Computed values

Q: What does r²SCAN give for Al4N3As (Cm)?
A: The volume is 13.0 Å³ per atom.

Q: What does PET-OMAD-S (machine-learned potential) give for CuTlSe (P6_3/mmc)?
A: The bulk modulus is 48 GPa.

Q: What does PBEsol give for V (Im-3m) (-1% biaxial strain in the (111) plane)?
A: The density of states within about 0.2 eV of the Fermi level is 1.740 states/eV per atom, the mean Fermi velocity is 4.043 10⁵ m/s, the energy relative to the unstrained cell is 0.372 meV/atom and the mean in-plane stress, positive in tension is -1.121 GPa.

Task: estimate the SevenNet-l3i5 (machine-learned potential) result for HfNi4Cd (F-43m).
Answer: lowest optical phonon at the zone centre (negative if imaginary) 106.9 cm⁻¹

Task: estimate the r²SCAN result for FePt2Ni3 (Pmmm) (at 4 GPa) (remark: doubtful: two programs disagree under PBEsol).
Answer: lattice constant b 3.496 Å

Task: estimate the PBEsol result for Cd4S2SeTe (P3m1).
Answer: shear modulus (Hill average) 15.00 GPa, Young's modulus (Hill average) 41.12 GPa, elastic constant C11 73.56 GPa, elastic constant C12 44.80 GPa, elastic constant C13 38.63 GPa and elastic constant C33 84.58 GPa

Task: estimate the r²SCAN result for CdZn3S2Te2 (R3m).
Answer: calculated band gap 0.26 eV

Q: What does LDA give for CsSrCaO6Cl (R3)?
A: The calculated smallest direct gap is 1.659 eV.

Task: estimate the r²SCAN result for IrSbTe (Pmn2_1).
Answer: volume 23.2 Å³ per atom

Q: What does MS-B86bl give for Ga4Mn2Sc (I4/mmm)?
A: The density of states within about 0.2 eV of the Fermi level is 0.585 states/eV per atom, the spin polarisation near the Fermi level is -15.05 % and the largest spin moment on one atom is 2.885 μB.

Q: What does PET-OMat-S (machine-learned potential) give for Bi2Ba2O5 (Ima2)?
A: The volume is 20.3 Å³ per atom.

Q: What does r²SCAN give for CdZn4Se3Te2 (Cm) (+1.6% biaxial strain in the (001) plane, other dimensions held) (remark: doubtful)?
A: The hole mass (harmonic mean over directions) is 0.273 m_e.